[La(C4H5O6)(H2O)7]²⁺ dissolved in water, square antiprismatic, singlet, ligand bound by 1 carboxyl O, protonated at alcohol O ×2 and carboxyl O; ligand, in any protonation state: L-tartrate by ωB97M-V/SMD//B3LYP-D4 with no outer waters → Wiberg bond order of the La–O(carboxyl) bond 0.32, min. La–O(aqua) Wiberg bond order (WBO) 0.25, largest La–water Wiberg bond order 0.27